Relaxed structures from a DFT study of Mn on Ga's site next to interstitial Li in GaN (P63mc)

They can include metastable forms and reference structures, such as a clean host or a free molecule. Learned potentials proposed many of the starting structures, and made any amorphous part.

A periodic cell (Ga149LiMnN150, charge +2, net moment 3 μB), relaxed in DD-r2SCAN (18.4% exact exchange):
301
Lattice="15.8551 0 0 -7.9275 13.7309 0 0 0 15.4707" pbc="T T T"
N 3.171 1.831 1.944
N 6.345 1.832 1.945
N 1.637 4.604 1.918
N 4.769 4.58 1.941
N 11.068 4.594 1.925
N -0.001 7.32 1.943
N 3.176 7.329 1.939
N 6.341 7.323 1.941
N -4.757 10.066 1.945
N -1.588 10.066 1.946
N 1.584 10.07 1.942
N 4.754 10.061 1.939
N 7.931 10.057 1.941
N -6.342 12.815 1.944
N -3.17 12.815 1.944
N 0.001 12.819 1.946
N 3.173 12.818 1.943
N 6.344 12.758 1.918
N -0.011 1.837 1.961
N 9.52 1.841 1.959
N 12.702 1.831 1.958
N -1.576 4.561 1.958
N 7.928 4.579 1.954
N -3.176 7.311 1.959
N 9.511 7.321 1.954
Ga 14.277 0.81 2.498
Ga 0.095 3.707 2.498
Ga 12.625 3.695 2.487
Ga 1.594 0.91 2.578
Ga 4.76 0.912 2.574
Ga 7.925 0.914 2.574
Ga 11.1 0.908 2.577
Ga 3.199 3.659 2.573
Ga 6.341 3.659 2.576
Ga 9.5 3.668 2.554
Ga -1.579 6.41 2.577
Ga 1.598 6.429 2.573
Ga 4.757 6.411 2.573
Ga 7.916 6.414 2.577
Ga 11.086 6.415 2.554
Ga -3.172 9.157 2.574
Ga 0 9.157 2.574
Ga 3.169 9.155 2.575
Ga 6.339 9.152 2.573
Ga 9.514 9.156 2.576
Ga -4.752 11.899 2.574
Ga -1.586 11.9 2.574
Ga 1.582 11.898 2.574
Ga 4.744 11.878 2.573
Ga 7.944 11.877 2.573
Li -1.554 2.728 3.764
N 1.612 0.9 4.524
N 4.768 0.913 4.52
N 7.937 0.933 4.523
N 11.086 0.908 4.525
N 14.282 0.94 4.499
N -0.015 3.638 4.499
N 12.744 3.627 4.495
N 3.17 3.657 4.518
N 6.349 3.664 4.523
N -1.585 6.422 4.525
N 1.579 6.401 4.518
N 4.751 6.408 4.519
N 7.914 6.415 4.522
N -3.182 9.137 4.523
N 9.514 9.147 4.523
N -0.003 9.156 4.519
N 3.168 9.155 4.521
N 6.339 9.159 4.519
N -4.75 11.891 4.52
N -1.585 11.899 4.521
N 1.582 11.901 4.519
N 4.759 11.909 4.518
N 7.931 11.903 4.518
N 9.551 3.719 4.563
N 11.068 6.346 4.563
Mn 11.117 4.566 5.133
Ga 0.076 1.786 5.215
Ga 3.192 1.827 5.161
Ga 6.342 1.833 5.162
Ga 9.515 1.811 5.179
Ga 12.641 1.771 5.208
Ga -1.556 4.644 5.208
Ga 1.591 4.574 5.153
Ga 4.753 4.582 5.158
Ga 7.897 4.607 5.175
Ga -3.153 7.331 5.179
Ga 0.013 7.339 5.161
Ga 3.168 7.325 5.156
Ga 6.323 7.334 5.158
Ga 9.472 7.335 5.175
Ga -4.759 10.068 5.162
Ga -1.586 10.069 5.157
Ga 1.583 10.07 5.156
Ga 4.754 10.071 5.156
Ga 7.921 10.07 5.158
Ga -6.329 12.798 5.161
Ga -3.168 12.814 5.159
Ga 0 12.815 5.157
Ga 3.164 12.796 5.161
Ga 6.347 12.812 5.153
N 11.081 4.587 7.005
N 0.006 1.827 7.125
N 3.172 1.831 7.103
N 6.342 1.833 7.102
N 9.513 1.834 7.106
N 12.68 1.825 7.118
N -1.583 4.583 7.118
N 1.579 4.574 7.093
N 4.751 4.579 7.099
N 7.915 4.585 7.105
N -3.174 7.321 7.106
N -0.004 7.324 7.101
N 3.165 7.324 7.098
N 6.334 7.327 7.099
N 9.5 7.33 7.105
N -4.759 10.068 7.102
N -1.588 10.068 7.099
N 1.582 10.071 7.099
N 4.753 10.074 7.098
N 7.923 10.073 7.099
N -6.341 12.814 7.103
N -3.171 12.815 7.101
N -0.001 12.818 7.099
N 3.168 12.818 7.101
N 6.341 12.823 7.093
Ga 4.758 0.913 7.74
Ga 7.917 0.911 7.743
Ga 3.169 3.661 7.738
Ga 6.327 3.66 7.742
Ga 9.476 3.657 7.733
Ga 12.699 3.653 7.729
Ga 1.585 6.409 7.737
Ga 4.75 6.411 7.737
Ga 7.911 6.417 7.747
Ga 11.084 6.442 7.733
Ga -3.172 9.165 7.743
Ga 0 9.158 7.739
Ga 3.167 9.156 7.735
Ga 6.336 9.158 7.737
Ga 9.506 9.167 7.742
Ga -4.754 11.9 7.74
Ga -1.587 11.901 7.737
Ga 1.581 11.898 7.739
Ga 4.755 11.9 7.737
Ga 7.927 11.901 7.738
Ga 1.602 0.906 7.755
Ga 11.087 0.904 7.758
Ga 14.276 0.905 7.755
Ga 0.011 3.661 7.755
Ga -1.581 6.423 7.758
N 1.586 0.915 9.689
N 4.757 0.915 9.681
N 7.927 0.918 9.681
N 11.096 0.917 9.688
N 14.268 0.919 9.688
N -0.004 3.661 9.688
N 3.168 3.662 9.68
N 6.34 3.662 9.681
N 9.516 3.668 9.665
N 12.672 3.668 9.661
N -1.588 6.409 9.688
N 1.582 6.406 9.679
N 4.754 6.408 9.678
N 7.923 6.41 9.682
N 11.095 6.402 9.665
N -3.173 9.153 9.681
N -0.003 9.154 9.68
N 3.168 9.155 9.676
N 6.34 9.155 9.678
N 9.512 9.155 9.681
N -4.757 11.9 9.681
N -1.586 11.9 9.679
N 1.584 11.902 9.68
N 4.756 11.903 9.679
N 7.925 11.902 9.68
Ga 0.003 1.829 10.324
Ga 3.174 1.831 10.319
Ga 6.34 1.831 10.318
Ga 9.509 1.831 10.316
Ga 12.68 1.831 10.317
Ga -1.588 4.58 10.317
Ga 1.587 4.579 10.32
Ga 4.754 4.58 10.314
Ga 7.921 4.581 10.313
Ga 11.093 4.58 10.32
Ga -3.174 7.326 10.316
Ga 0.002 7.327 10.318
Ga 3.169 7.325 10.311
Ga 6.335 7.327 10.316
Ga 9.506 7.326 10.313
Ga -4.758 10.071 10.318
Ga -1.586 10.071 10.317
Ga 1.584 10.07 10.314
Ga 4.754 10.069 10.311
Ga 7.924 10.07 10.314
Ga -6.341 12.812 10.319
Ga -3.171 12.815 10.317
Ga -0.002 12.815 10.317
Ga 3.168 12.811 10.318
Ga 6.341 12.813 10.32
N 0 1.831 12.266
N 3.172 1.83 12.261
N 6.343 1.831 12.261
N 9.512 1.833 12.258
N 12.684 1.834 12.261
N -1.589 4.575 12.261
N 1.585 4.577 12.263
N 4.758 4.578 12.256
N 7.928 4.578 12.255
N 11.097 4.577 12.261
N -3.174 7.322 12.258
N -0.003 7.324 12.26
N 3.171 7.324 12.254
N 6.341 7.323 12.259
N 9.512 7.322 12.255
N -4.757 10.068 12.261
N -1.587 10.069 12.26
N 1.584 10.07 12.257
N 4.755 10.069 12.254
N 7.927 10.067 12.256
N -6.341 12.815 12.261
N -3.171 12.815 12.26
N -0.001 12.817 12.26
N 3.169 12.817 12.26
N 6.341 12.815 12.263
Ga 1.589 0.913 12.893
Ga 4.758 0.914 12.892
Ga 7.926 0.915 12.893
Ga 11.096 0.915 12.89
Ga 14.27 0.913 12.891
Ga 0.002 3.662 12.891
Ga 3.176 3.66 12.886
Ga 6.341 3.662 12.889
Ga 9.506 3.661 12.888
Ga 12.684 3.662 12.893
Ga -1.587 6.41 12.89
Ga 1.587 6.413 12.885
Ga 4.755 6.409 12.888
Ga 7.925 6.409 12.889
Ga 11.096 6.414 12.888
Ga -3.171 9.156 12.893
Ga -0.001 9.156 12.892
Ga 3.169 9.155 12.887
Ga 6.34 9.155 12.888
Ga 9.512 9.155 12.889
Ga -4.755 11.9 12.892
Ga -1.586 11.9 12.892
Ga 1.583 11.899 12.892
Ga 4.752 11.896 12.885
Ga 7.931 11.896 12.886
N 1.586 0.915 14.842
N 4.759 0.914 14.838
N 7.931 0.917 14.841
N 11.099 0.917 14.842
N 14.271 0.909 14.845
N 0.006 3.663 14.845
N 3.181 3.659 14.831
N 6.345 3.662 14.837
N 9.508 3.66 14.836
N 12.683 3.662 14.848
N -1.587 6.406 14.842
N 1.587 6.415 14.83
N 4.756 6.408 14.834
N 7.928 6.407 14.839
N 11.097 6.413 14.836
N -3.171 9.15 14.841
N -0.001 9.154 14.837
N 3.169 9.155 14.832
N 6.341 9.154 14.834
N 9.514 9.151 14.837
N -4.755 11.898 14.838
N -1.585 11.899 14.838
N 1.584 11.901 14.837
N 4.751 11.895 14.83
N 7.935 11.893 14.831
Ga 1.607 4.588 15.438
Ga 11.086 4.584 15.432
Ga 6.343 12.791 15.438
Ga 0.005 1.828 15.462
Ga 3.176 1.83 15.466
Ga 6.342 1.831 15.467
Ga 9.511 1.83 15.468
Ga 12.685 1.824 15.459
Ga -1.579 4.579 15.459
Ga 4.761 4.579 15.464
Ga 7.922 4.579 15.466
Ga -3.172 7.325 15.468
Ga 0.003 7.327 15.464
Ga 3.174 7.328 15.463
Ga 6.339 7.325 15.464
Ga 9.508 7.326 15.466
Ga -4.757 10.069 15.467
Ga -1.585 10.07 15.468
Ga 1.585 10.069 15.466
Ga 4.754 10.064 15.463
Ga 7.928 10.064 15.464
Ga -6.339 12.812 15.466
Ga -3.17 12.814 15.468
Ga -0.001 12.814 15.468
Ga 3.169 12.811 15.464

A periodic cell (Ga149LiMnN150, charge +1, net moment 4 μB), relaxed in DD-r2SCAN (18.4% exact exchange):
301
Lattice="15.8551 0 0 -7.9275 13.7309 0 0 0 15.4707" pbc="T T T"
Ga 0.001 1.829 -0.002
Ga 12.687 1.833 -0.001
Ga -1.582 4.583 0
N 0.01 1.839 1.948
N 3.18 1.763 1.921
N 6.345 1.829 1.945
N 9.519 1.832 1.943
N 12.691 1.836 1.945
N 7.934 4.577 1.944
N 11.106 4.58 1.944
N -3.188 7.331 1.942
N 3.166 7.282 1.934
N 6.381 7.343 1.921
N 9.516 7.326 1.94
N -0.092 7.42 1.904
N -4.764 10.071 1.941
N -1.607 10.097 1.94
N 1.58 10.071 1.943
N 4.743 10.055 1.945
N 7.925 10.072 1.941
N -6.348 12.807 1.942
N -3.173 12.809 1.94
N 0.001 12.818 1.943
N 3.173 12.818 1.943
N 6.34 12.814 1.944
N -1.565 4.591 1.951
N 1.66 4.553 1.965
N 4.76 4.572 1.956
Mn 1.448 6.414 2.402
Ga 3.213 3.538 2.521
Ga 4.836 6.439 2.503
Ga 1.577 0.892 2.58
Ga 4.778 0.889 2.579
Ga 7.937 0.915 2.576
Ga 11.104 0.918 2.578
Ga 14.268 0.914 2.578
Ga 0.003 3.658 2.597
Ga 6.361 3.654 2.581
Ga 9.523 3.66 2.576
Ga 12.691 3.665 2.578
Ga -1.619 6.424 2.587
Ga 7.949 6.405 2.577
Ga 11.093 6.409 2.58
Ga 3.151 9.142 2.578
Ga -3.179 9.163 2.576
Ga -0.028 9.21 2.586
Ga 6.344 9.17 2.576
Ga 9.51 9.156 2.576
Ga -4.759 11.897 2.576
Ga -1.589 11.912 2.58
Ga 1.588 11.907 2.576
Ga 4.751 11.897 2.576
Ga 7.924 11.898 2.578
Li 3.121 5.504 3.753
N 1.587 0.921 4.523
N 4.756 0.922 4.522
N 7.932 0.914 4.521
N 11.1 0.916 4.522
N 14.266 0.91 4.522
N -0.019 3.647 4.534
N 3.172 3.691 4.507
N 6.36 3.651 4.526
N 9.518 3.661 4.521
N 12.682 3.662 4.522
N -1.587 6.409 4.526
N 1.592 6.37 4.532
N 4.713 6.387 4.496
N 7.914 6.405 4.52
N 11.093 6.409 4.524
N 6.331 9.146 4.519
N -3.175 9.156 4.521
N -0.003 9.154 4.526
N 3.161 9.165 4.523
N 9.507 9.153 4.52
N -4.759 11.902 4.52
N -1.588 11.904 4.525
N 1.584 11.904 4.52
N 4.754 11.899 4.52
N 7.925 11.898 4.523
Ga -0.01 1.814 5.166
Ga 3.171 1.833 5.159
Ga 6.352 1.818 5.162
Ga 9.517 1.83 5.158
Ga 12.683 1.83 5.159
Ga 1.52 4.543 5.229
Ga 4.813 4.542 5.208
Ga -1.601 4.579 5.166
Ga 7.943 4.575 5.162
Ga 11.099 4.578 5.158
Ga -3.177 7.328 5.16
Ga 0.008 7.317 5.152
Ga 6.326 7.317 5.15
Ga 9.507 7.325 5.157
Ga 3.146 7.382 5.212
Ga -4.762 10.07 5.155
Ga -1.593 10.071 5.161
Ga 1.574 10.083 5.162
Ga 4.754 10.076 5.158
Ga 7.923 10.066 5.157
Ga -6.343 12.812 5.158
Ga -3.175 12.815 5.16
Ga -0.001 12.816 5.158
Ga 3.17 12.818 5.157
Ga 6.338 12.812 5.157
N -0.003 1.828 7.107
N 3.17 1.835 7.099
N 6.342 1.83 7.104
N 9.513 1.831 7.101
N 12.684 1.831 7.102
N -1.586 4.577 7.107
N 1.579 4.565 7.142
N 4.759 4.573 7.124
N 7.928 4.576 7.103
N 11.098 4.577 7.101
N -3.174 7.323 7.102
N 0 7.322 7.101
N 3.167 7.327 7.128
N 6.331 7.317 7.092
N 9.508 7.322 7.099
N -4.761 10.069 7.098
N -1.589 10.07 7.102
N 1.583 10.07 7.104
N 4.752 10.068 7.101
N 7.922 10.067 7.099
N -6.345 12.816 7.1
N -3.174 12.817 7.101
N -0.001 12.816 7.1
N 3.17 12.816 7.101
N 6.339 12.814 7.1
Ga 1.584 0.913 7.739
Ga 4.757 0.914 7.737
Ga 7.93 0.914 7.738
Ga 11.098 0.915 7.737
Ga 14.265 0.911 7.74
Ga 9.516 3.66 7.738
Ga 12.68 3.661 7.74
Ga -1.589 6.41 7.738
Ga 7.924 6.408 7.734
Ga 11.095 6.408 7.735
Ga -3.176 9.155 7.735
Ga -0.004 9.154 7.737
Ga 6.338 9.152 7.734
Ga 9.51 9.154 7.733
Ga -4.759 11.899 7.735
Ga -1.587 11.901 7.735
Ga 1.584 11.904 7.737
Ga 4.754 11.901 7.736
Ga 7.924 11.899 7.734
Ga -0.016 3.65 7.76
Ga 3.172 3.653 7.758
Ga 6.354 3.654 7.751
Ga 1.575 6.408 7.753
Ga 4.756 6.409 7.753
Ga 3.168 9.167 7.753
N 1.585 0.916 9.682
N 4.756 0.916 9.68
N 7.928 0.916 9.68
N 11.099 0.916 9.68
N 14.268 0.914 9.683
N -0.003 3.659 9.696
N 3.172 3.66 9.694
N 6.344 3.66 9.688
N 9.514 3.662 9.681
N 12.684 3.661 9.682
N -1.587 6.408 9.683
N 1.583 6.407 9.692
N 4.754 6.407 9.69
N 7.924 6.408 9.678
N 11.096 6.407 9.678
N -3.174 9.155 9.677
N -0.002 9.154 9.68
N 3.169 9.155 9.69
N 6.339 9.152 9.677
N 9.511 9.154 9.676
N -4.758 11.9 9.677
N -1.586 11.902 9.677
N 1.585 11.902 9.679
N 4.755 11.9 9.68
N 7.925 11.9 9.678
Ga -0.002 1.826 10.32
Ga 3.171 1.826 10.319
Ga 6.344 1.828 10.316
Ga 9.514 1.831 10.315
Ga 12.683 1.831 10.316
Ga -1.59 4.578 10.32
Ga 1.583 4.576 10.324
Ga 4.76 4.575 10.322
Ga 7.931 4.577 10.315
Ga 11.098 4.578 10.314
Ga -3.175 7.325 10.311
Ga -0.005 7.326 10.318
Ga 3.168 7.324 10.322
Ga 6.343 7.324 10.317
Ga 9.512 7.324 10.31
Ga -4.759 10.069 10.311
Ga -1.59 10.072 10.308
Ga 1.582 10.074 10.314
Ga 4.757 10.071 10.315
Ga 7.926 10.069 10.31
Ga -6.344 12.813 10.311
Ga -3.173 12.814 10.31
Ga -0.001 12.816 10.313
Ga 3.171 12.817 10.314
Ga 6.341 12.814 10.314
N -0.001 1.831 12.264
N 3.171 1.828 12.263
N 6.345 1.83 12.259
N 9.515 1.831 12.259
N 12.686 1.832 12.261
N -1.584 4.577 12.264
N 1.587 4.577 12.27
N 4.76 4.575 12.265
N 7.93 4.576 12.259
N 11.101 4.578 12.259
N -3.174 7.326 12.255
N -0.003 7.327 12.264
N 3.169 7.322 12.269
N 6.343 7.324 12.261
N 9.513 7.324 12.254
N -4.759 10.07 12.256
N -1.59 10.073 12.251
N 1.586 10.074 12.256
N 4.755 10.07 12.259
N 7.927 10.07 12.254
N -6.344 12.814 12.255
N -3.172 12.814 12.254
N 0 12.817 12.257
N 3.172 12.817 12.259
N 6.341 12.816 12.259
Ga 1.583 0.91 12.888
Ga 4.762 0.911 12.885
Ga 7.931 0.915 12.891
Ga 11.1 0.917 12.892
Ga 14.268 0.914 12.894
Ga -0.001 3.661 12.895
Ga 3.175 3.657 12.889
Ga 6.348 3.659 12.891
Ga 9.517 3.661 12.891
Ga 12.685 3.662 12.894
Ga -1.593 6.409 12.885
Ga 1.58 6.409 12.893
Ga 4.759 6.407 12.889
Ga 7.932 6.407 12.885
Ga 11.098 6.409 12.888
Ga -3.173 9.156 12.887
Ga -0.004 9.166 12.878
Ga 3.169 9.158 12.888
Ga 6.342 9.158 12.886
Ga 9.512 9.155 12.887
Ga -4.757 11.9 12.888
Ga -1.586 11.902 12.886
Ga 1.586 11.904 12.89
Ga 4.756 11.902 12.892
Ga 7.926 11.899 12.888
N 1.582 0.91 14.833
N 4.766 0.91 14.83
N 7.933 0.917 14.836
N 11.103 0.918 14.837
N 14.272 0.917 14.84
N 0.008 3.664 14.849
N 3.181 3.652 14.842
N 6.348 3.66 14.839
N 9.519 3.662 14.837
N 12.691 3.665 14.841
N -1.595 6.41 14.83
N 4.763 6.405 14.84
N 7.934 6.405 14.83
N 11.098 6.409 14.833
N -3.173 9.157 14.834
N -0.004 9.178 14.819
N 3.167 9.154 14.837
N 6.341 9.159 14.831
N 9.511 9.155 14.833
N -4.757 11.901 14.834
N -1.585 11.906 14.831
N 1.588 11.904 14.836
N 4.756 11.899 14.838
N 7.926 11.9 14.834
N 1.574 6.411 14.852
Ga 3.176 1.806 15.442
Ga 3.175 7.325 15.448
Ga 6.359 7.331 15.441
Ga -0.031 7.358 15.433
Ga 6.348 1.827 15.467
Ga 9.518 1.831 15.468
Ga 1.6 4.569 15.453
Ga 4.767 4.571 15.462
Ga 7.936 4.576 15.466
Ga 11.103 4.58 15.468
Ga -3.179 7.328 15.466
Ga 9.516 7.325 15.465
Ga -4.759 10.071 15.466
Ga -1.592 10.081 15.466
Ga 1.582 10.077 15.465
Ga 4.754 10.07 15.467
Ga 7.928 10.072 15.465
Ga -6.344 12.81 15.466
Ga -3.17 12.811 15.465
Ga 0.001 12.817 15.467
Ga 3.172 12.819 15.468
Ga 6.342 12.815 15.468

A periodic cell (Ga149LiMnN150, net moment 5 μB), relaxed in DD-r2SCAN (18.4% exact exchange):
301
Lattice="15.8551 0 0 -7.9275 13.7309 0 0 0 15.4707" pbc="T T T"
Ga -0.004 1.832 0.002
Ga 6.344 1.828 -0.001
Ga 9.514 1.83 -0.001
Ga 12.683 1.831 0
Ga 1.585 4.567 0.013
Ga 7.93 4.576 -0.001
Ga 11.099 4.578 -0.002
Ga 3.179 7.328 0.013
Ga 4.753 10.071 0.002
Ga -0.001 12.814 -0.002
Ga 3.17 12.816 0
Ga 6.341 12.816 0
N -0.009 1.816 1.947
N 3.184 1.757 1.922
N 6.344 1.83 1.946
N 9.514 1.83 1.944
N 12.681 1.83 1.945
N 1.611 4.479 1.936
N -1.584 4.578 1.945
N 7.929 4.575 1.946
N 11.097 4.575 1.944
N -3.215 7.327 1.94
N 3.268 7.35 1.936
N 6.412 7.349 1.922
N 9.516 7.326 1.941
N -0.191 7.433 1.865
N -4.762 10.072 1.941
N -1.611 10.106 1.94
N 1.585 10.067 1.945
N 4.765 10.084 1.947
N 7.933 10.076 1.942
N -6.345 12.806 1.942
N -3.172 12.811 1.941
N 0.001 12.818 1.944
N 3.17 12.818 1.945
N 6.341 12.816 1.944
N 4.752 4.579 1.959
Ga 3.171 3.552 2.501
Mn 1.448 6.487 2.466
Ga 4.851 6.462 2.501
Ga 1.572 0.898 2.573
Ga 4.773 0.892 2.579
Ga 7.932 0.914 2.577
Ga 11.098 0.915 2.578
Ga 14.264 0.912 2.578
Ga 0.011 3.657 2.577
Ga 6.345 3.659 2.58
Ga 9.516 3.657 2.577
Ga 12.687 3.662 2.575
Ga -1.625 6.42 2.568
Ga 7.955 6.405 2.579
Ga 11.087 6.406 2.58
Ga 3.18 9.147 2.577
Ga -3.175 9.156 2.57
Ga -0.031 9.181 2.568
Ga 6.35 9.174 2.573
Ga 9.514 9.155 2.575
Ga -4.758 11.898 2.575
Ga -1.59 11.911 2.58
Ga 1.586 11.897 2.575
Ga 4.756 11.906 2.578
Ga 7.925 11.901 2.577
Li 3.121 5.521 3.73
N 1.587 0.922 4.521
N 4.756 0.922 4.524
N 7.931 0.914 4.522
N 11.098 0.916 4.523
N 14.265 0.912 4.524
N -0.017 3.649 4.531
N 3.172 3.694 4.504
N 6.359 3.651 4.528
N 9.516 3.659 4.522
N 12.68 3.66 4.522
N -1.583 6.407 4.521
N 4.729 6.39 4.504
N 7.922 6.405 4.524
N 11.094 6.407 4.526
N 6.337 9.149 4.521
N -3.172 9.154 4.519
N 0.001 9.152 4.521
N 3.173 9.174 4.531
N 9.511 9.153 4.521
N -4.757 11.902 4.521
N -1.587 11.904 4.526
N 1.584 11.904 4.522
N 4.757 11.906 4.524
N 7.927 11.9 4.524
N 1.625 6.385 4.606
Ga -0.009 1.822 5.16
Ga 3.17 1.842 5.151
Ga 6.35 1.82 5.161
Ga 9.515 1.829 5.158
Ga 12.682 1.831 5.157
Ga 4.807 4.547 5.202
Ga -1.596 4.579 5.156
Ga 1.525 4.551 5.225
Ga 7.941 4.575 5.161
Ga 11.099 4.577 5.156
Ga -3.169 7.324 5.154
Ga 0.018 7.312 5.151
Ga 6.331 7.317 5.151
Ga 9.511 7.325 5.158
Ga 3.163 7.388 5.225
Ga -4.756 10.069 5.152
Ga -1.585 10.066 5.154
Ga 1.578 10.077 5.156
Ga 4.759 10.081 5.16
Ga 7.927 10.067 5.155
Ga -6.341 12.817 5.155
Ga -3.174 12.816 5.158
Ga 0 12.815 5.156
Ga 3.17 12.817 5.157
Ga 6.341 12.816 5.158
N -0.002 1.828 7.105
N 3.171 1.836 7.096
N 6.343 1.83 7.104
N 9.512 1.831 7.102
N 12.683 1.83 7.102
N -1.587 4.576 7.104
N 1.58 4.562 7.146
N 4.761 4.574 7.124
N 7.928 4.576 7.104
N 11.097 4.576 7.101
N -3.173 7.323 7.1
N -0.002 7.324 7.106
N 3.181 7.335 7.146
N 6.337 7.32 7.096
N 9.51 7.323 7.101
N -4.758 10.07 7.097
N -1.587 10.07 7.1
N 1.585 10.071 7.104
N 4.758 10.073 7.105
N 7.926 10.069 7.1
N -6.342 12.817 7.1
N -3.173 12.817 7.101
N -0.001 12.816 7.101
N 3.17 12.816 7.102
N 6.342 12.815 7.102
Ga 1.585 0.916 7.735
Ga 4.755 0.915 7.735
Ga 7.929 0.913 7.738
Ga 11.098 0.915 7.736
Ga 14.267 0.913 7.737
Ga 9.515 3.661 7.738
Ga 12.682 3.661 7.736
Ga -1.586 6.409 7.735
Ga 1.581 6.41 7.743
Ga 7.927 6.408 7.735
Ga 11.098 6.408 7.732
Ga -3.172 9.154 7.731
Ga -0.002 9.153 7.735
Ga 6.341 9.154 7.735
Ga 9.513 9.155 7.733
Ga -4.758 11.899 7.733
Ga -1.586 11.9 7.732
Ga 1.584 11.902 7.736
Ga 4.757 11.903 7.737
Ga 7.927 11.9 7.734
Ga -0.014 3.652 7.756
Ga 3.172 3.655 7.757
Ga 6.352 3.655 7.75
Ga 4.762 6.41 7.757
Ga 3.172 9.17 7.756
N 1.586 0.916 9.679
N 4.755 0.917 9.679
N 7.928 0.916 9.681
N 11.098 0.915 9.68
N 14.268 0.915 9.681
N -0.004 3.659 9.693
N 3.173 3.66 9.694
N 6.344 3.66 9.688
N 9.513 3.661 9.681
N 12.682 3.66 9.679
N -1.587 6.407 9.68
N 1.585 6.408 9.687
N 4.758 6.406 9.694
N 7.926 6.408 9.679
N 11.097 6.407 9.676
N -3.173 9.155 9.674
N -0.001 9.155 9.68
N 3.171 9.158 9.693
N 6.341 9.153 9.679
N 9.512 9.155 9.677
N -4.758 11.9 9.677
N -1.586 11.902 9.676
N 1.585 11.902 9.679
N 4.756 11.901 9.681
N 7.927 11.9 9.678
Ga -0.002 1.828 10.318
Ga 3.17 1.828 10.32
Ga 6.343 1.828 10.317
Ga 9.513 1.83 10.315
Ga 12.683 1.831 10.315
Ga -1.59 4.577 10.316
Ga 1.583 4.578 10.322
Ga 4.759 4.575 10.324
Ga 7.93 4.577 10.317
Ga 11.098 4.577 10.313
Ga -3.174 7.325 10.308
Ga -0.001 7.324 10.316
Ga 3.168 7.324 10.322
Ga 6.344 7.325 10.32
Ga 9.513 7.324 10.31
Ga -4.757 10.069 10.311
Ga -1.588 10.07 10.308
Ga 1.583 10.073 10.316
Ga 4.758 10.072 10.318
Ga 7.928 10.07 10.311
Ga -6.343 12.815 10.311
Ga -3.172 12.814 10.31
Ga -0.001 12.815 10.313
Ga 3.17 12.816 10.315
Ga 6.341 12.816 10.315
N -3.177 7.326 12.249
N -1.591 10.072 12.249
N -0.002 1.829 12.259
N 3.17 1.828 12.262
N 6.343 1.831 12.259
N 9.513 1.831 12.259
N 12.683 1.83 12.259
N -1.589 4.574 12.255
N 1.585 4.578 12.266
N 4.758 4.576 12.264
N 7.928 4.576 12.259
N 11.098 4.576 12.257
N -0.002 7.324 12.26
N 3.169 7.322 12.266
N 6.344 7.325 12.262
N 9.513 7.324 12.253
N -4.758 10.07 12.255
N 1.587 10.073 12.255
N 4.757 10.071 12.259
N 7.928 10.07 12.255
N -6.343 12.814 12.255
N -3.172 12.815 12.253
N 0 12.816 12.257
N 3.17 12.816 12.259
N 6.341 12.816 12.258
Ga 1.581 0.913 12.89
Ga 4.759 0.912 12.888
Ga 7.928 0.914 12.893
Ga 11.099 0.915 12.893
Ga 14.268 0.915 12.894
Ga -0.003 3.662 12.893
Ga 3.171 3.661 12.895
Ga 6.343 3.661 12.895
Ga 9.514 3.661 12.893
Ga 12.683 3.661 12.894
Ga -1.594 6.406 12.88
Ga 1.582 6.409 12.908
Ga 4.757 6.408 12.895
Ga 7.931 6.407 12.888
Ga 11.098 6.408 12.888
Ga -3.172 9.154 12.889
Ga -0.003 9.162 12.88
Ga 3.169 9.156 12.893
Ga 6.342 9.158 12.89
Ga 9.513 9.154 12.889
Ga -4.757 11.9 12.889
Ga -1.586 11.9 12.888
Ga 1.585 11.901 12.894
Ga 4.756 11.901 12.894
Ga 7.926 11.9 12.89
N 1.579 0.911 14.833
N 4.763 0.91 14.829
N 7.929 0.915 14.837
N 11.098 0.915 14.837
N 14.268 0.915 14.837
N -0.004 3.659 14.833
N 3.177 3.653 14.837
N 6.344 3.66 14.841
N 9.513 3.66 14.837
N 12.682 3.66 14.837
N -1.607 6.4 14.813
N 4.766 6.406 14.837
N 7.935 6.404 14.829
N 11.094 6.406 14.83
N -3.172 9.154 14.833
N -0.004 9.176 14.813
N 3.171 9.158 14.833
N 6.343 9.161 14.833
N 9.512 9.154 14.834
N -4.758 11.9 14.834
N -1.586 11.905 14.83
N 1.586 11.902 14.837
N 4.756 11.902 14.837
N 7.926 11.901 14.834
N 1.577 6.412 14.856
Ga 3.172 1.813 15.446
Ga -0.04 7.346 15.442
Ga 6.358 7.331 15.446
Ga -1.586 4.579 15.469
Ga 4.757 4.576 15.468
Ga -3.178 7.322 15.469
Ga 9.516 7.324 15.467
Ga -4.757 10.069 15.468
Ga -1.588 10.075 15.469
Ga 1.583 10.068 15.469
Ga 7.929 10.072 15.468
Ga -6.344 12.812 15.468
Ga -3.17 12.812 15.467
